DFT results

We ran harmonic transition-state theory on RPBE//rev-vdW-DF2 on the reaction acac* + O* → CH3C(O)CHC(CH2)O* + OH* on Rh(211) (acac: acetylacetonate) (remark: a lower path, on which other bonds change too, may exist; the barrier may be too low, as DFT didn't follow the whole path) and found that its log10 of the forward rate constant in s⁻¹ (200 °C, per site at unit coverages) is -0.2, its log10 of the forward rate constant in s⁻¹ (300 °C, per site at unit coverages) is 1.8, its log10 of the forward rate constant in s⁻¹ (400 °C, per site at unit coverages) is 3.2 and its log10 of the backward rate constant in s⁻¹ (300 °C, per site at unit coverages) is 1.8.

When N occupying the oxygen site in amorphous 1:3:2 In-Ga-Zn oxide (at an O position whose bonds measured 1.82 and 1.88 Å to Ga and 1.94 Å to Zn before the defect was introduced) is calculated with HISS (remark: a learned potential made the glass; not checked against measurements, and a related check on crystals missed; one site in one model), the reaction energy of filling the O vacancy (negative if favourable) (from ½N2, charge 0 when empty and -1 when filled, Fermi level at the conduction band minimum) is -0.39 eV and the reaction energy of filling the O vacancy (negative if favourable) (from ½N2, charge +2 when empty and -1 when filled, Fermi level at the conduction band minimum) is -2.66 eV.

We ran ωB97M-V without VV10//ωB97X-D3(BJ) on gaseous Si(NCO)4 (name: tetrakis(isocyanato)silane) and found that its dipole moment is 0.06 D.

We ran HSE06 on nitrogen on a lattice site next to a carbon self-interstitial in C [Fd-3m] (lowest-energy configuration for each charge state) and found that its lowest principal value of the elastic dipole (positive if it expands the crystal) (charge -1, Fermi level at the valence band top) is 8.6 eV, its middle principal value of the elastic dipole (positive if it expands the crystal) (charge -1, Fermi level at the valence band top) is 13.4 eV and its highest principal value of the elastic dipole (positive if it expands the crystal) (charge -1, Fermi level at the valence band top) is 64.8 eV.

When Ir [Fm-3m] (sheared along [11-2] on the (111) plane with hydrostatic pressure held at 8 GPa, remaining stresses relaxed, stress and strain referenced to the hydrostatically compressed crystal) is calculated with RPBE, the true shear stress (at 1.4% shear strain) is 2.81 GPa, the true shear stress (at 3.5% shear strain) is 6.86 GPa, the true shear stress (at 7% shear strain) is 12.8 GPa and the true shear stress (at 10.5% shear strain) is 17.2 GPa.

We ran r2SCAN on the rock-salt TiC(001) / bcc Mo(110) junction (bottom-to-top order, 5:7 surface-cell match, maximum strain 1.5%, 9° twist between close-packed rows of successive crystals) (remark: an idealized interface) and found that its net Bader charge per area of the lower TiC is -2.1 e/nm² and its net Bader charge per area of the upper Mo is 2.1 e/nm².

We ran B3LYP-D4/C-PCM on the third transition state in the aqueous cleavage of the Si-N bond of Si(OH)3-NHSiH3 (a cluster model of silicon nitride) by F⁻ (1 further explicit water, etchant at 1 mol/L, associative path; at this point: Si-N breaks and H transfer) and found that its Si-N distance (bond to the leaving group) is 2.049 Å and its magnitude of the imaginary frequency is 588 cm-1.

We ran HSE06 on r2SCAN+rVV10 geometries on antipolar o-ZrO2 (Pbca) with 9.38% of cation sites occupied by Al and 9.38% by V (zero stress, one Zr26Al3V3O64 special quasirandom structure (SQS)) (remark: not checked against measurements) and found that its calculated band gap (counting any defect levels) is 3.18 eV.

When near-interfacial H_i defect in an a-Al2O3/a-InGaZn4O7 stack (site in a-Al2O3 at 3.9 Å from interface no. 1, bound to 1 O in the +1 state and to 2 Al in the -1 state) is calculated with HSE06 (remark: one site in one model; one charge is only metastable; this method missed its lab check), the transition level above valence band of amorphous InGaZn4O7 (+1/0) is 5.54 eV, the transition level below conduction band of amorphous InGaZn4O7 (+1/0) is -3.07 eV, the transition level above valence band of amorphous Al2O3 (+1/0) is 5.62 eV, the transition level below conduction band of amorphous Al2O3 (+1/0) is -0.18 eV, the transition level above valence band of amorphous InGaZn4O7 (+1/-1) is 3.66 eV and the transition level below conduction band of amorphous InGaZn4O7 (+1/-1) is -1.19 eV.

We ran HSE06 + Boltzmann transport with a constant mean free path on La4CoCd [F-43m] (structure optimized with r2SCAN) (remark: the same calculation in r2SCAN missed its lab check) and found that its ordinary weak-field Hall coefficient at 295 K (negative if electron-like) is -11.3 ×10⁻¹⁰ m³/C.

We ran PBEsol on Pca2₁ HfO2 with 3.12% Sr on cation sites, compensated by vacancies on 1.56% of O sites ((001)-oriented film at -1% biaxial strain, single Hf31SrO63 special quasirandom structure, lowest unconstrained polarization-switching path found for 32 formula units) (remark: not checked against measurements; the path passes a structure below both polar states) and found that its switching barrier is 31.5 meV per formula unit.

We ran r2SCAN on an O atom (bonded to 1 In, 1 Ga and 1 Zn; 2.85 Å from the defect) at interstitial H (charge -1; as a hydroxyl; nearest metals Zn at 2.3 Å, In at 2.5 Å, Ga at 2.6 Å, In at 2.8 Å and In at 3.4 Å) in amorphous In-Ga-Zn oxide (In:Ga:Zn = 3:2:1) (remark: such values missed their lab check; a learned potential made the glass; it may ionize in a larger cell; metals trap two of the electrons, and in HSE06 such forms are almost never as stable as charge +1) and found that its quadrupole coupling C_Q of ¹⁷O is 4.22 MHz and its field-gradient asymmetry η is 0.88.